First-principles data

r2SCAN predicts that an In atom (with a share of the trapped electrons; neighbours O at 2.09, 2.31, 2.35 and 2.45 Å; nearest metal Ga at 2.82 Å; 1.87 Å from the defect) at an O vacancy (charge 0; the missing O was bonded to 1 In and 2 Ga; nearest metals Ga at 1.7 Å, In at 1.9 Å, Ga at 2.4 Å, In at 3.3 Å and Ga at 3.4 Å) in amorphous phase of InGaZnO₄ (3 K/ps quench) (remark: such values missed their lab check, which had only other elements; a learned potential made the glass) has a quadrupole coupling C_Q of ¹¹⁵In of -323 MHz and a field-gradient asymmetry η of 0.59.